First-principles data

[r²SCAN+rVV10] In2HfTe4 in P-3m1, No. 164: calculated density = 6.49 g/cm3, formation energy with respect to competing phases = 31 meV atom⁻¹, atomisation energy per atom = 3.78 eV atom⁻¹